First-principles data

Q: What does r2SCAN+D3(BJ) give for an isolated sheet of ordered SnSe₀.₅S₁.₅ (P3̄m1) (2 layers)?
A: The hole effective mass (harmonic mean over directions) is 0.486 m0.

Task: estimate the r2SCAN+SOC result for an isolated sheet of GeSb₂SeTe₃ (R3m) (1 layer) (remark: doubtful).
Answer: electron affinity χ 5.46 eV

Task: estimate the DFT-PBE result for BePdF₆ (R3̄).
Answer: length of lattice vector a 4.831 angstrom, unit-cell parameter c 12.75 angstrom, volumetric mass density 4.434 g cm⁻³, nearest-neighbor distance averaged over all atoms 1.793 angstrom and separation of the closest pair of atoms 1.769 angstrom

Q: What does optB88-vdW give for HfZr₅N₆ (P6̄m2)?
A: The density of electronic states g(E) within roughly 0.4 eV on either side of the Fermi level is 0.274 states/eV per atom.

Task: estimate the DFT-PBEsol result for the (1 1 0) facet of FeCoB (Fmmm) (3.6 Å film).
Answer: net spin moment 1.11 μ_B/atom

Task: estimate the DFT-PBEsol result for an In(Si) center in ordered Sn₁.₅Si₁.₅N₄ (P6̄) (1 in 6).
Answer: calculated energy gap between occupied and unoccupied states 0.000 eV

Q: What does HSE06@PBE give for an isolated sheet of Pt₄O₄SeS₃ (P3m1) (1 layer)?
A: The calculated min. direct gap is 2.341 eV.

Task: estimate the DFT-PBEsol result for a film with its surfaces parallel to the (101̄0) planes of MoC (about 8 Å thick).
Answer: density of electronic states g(E) within roughly 0.2 eV on either side of the Fermi level 0.395 states/eV per atom

When InAs (phase not stated) is measured, the electron affinity is 4.9 eV (vacuum-cleaved surface).
Task: estimate the DFT-r2SCAN result for the (112̄0) facet of wurtzite InAs (10.7 Å film).
Answer: electron affinity χ 4.11 eV

Q: What does DFT-PBEsol give for the (0 0 1) facet of Co₃Se₄ (C2/m) (5.3 Å film)?
A: The nearest-neighbor distance averaged over all atoms is 2.181 angstrom, the distance between the top and bottom atomic planes of the slab is 4.427 angstrom and the separation of the closest pair of atoms is 2.141 angstrom.

Q: What does PBE+D3(BJ) give for the (1 1 0) facet of CuPN₂ (I4̄2d) (7.7 Å film) (remark: doubtful: it includes the strain energy of another functional's geometry)?
A: The surface energy per unit area is 1.95 J/m².

Task: estimate the DFT-PBEsol result for InAlGa₄N₆ (Cm).
Answer: average ε_∞ 6.048

Q: What does DFT-PBEsol give for a neutral V(Ga) center in ordered Sc₀.₅Ga₀.₅N (P3m1) (36-atom cell)?
A: The mean outward displacement of first-shell atoms from the defect site is 0.285 angstrom and the maximum atomic displacement in the host lattice is 0.354 angstrom.

Q: What does DFT-PBEsol give for the (101̄0) facet of MnNbC₂ (P6₃/mmc) (7.3 Å film) (remark: doubtful)?
A: The calculated band gap is 0.00 eV.

Task: estimate the DFT-PBE result for a Ni(Cu) center in NaCuSe (Cmme) (under +0.8% of biaxial strain in the (110) plane, 1 in 8).
Answer: calculated energy gap between occupied and unoccupied states 0.000 eV

Task: estimate the HSE06@PBE result for MgSn₅O₆ (Pmm2).
Answer: calculated band gap 0.53 eV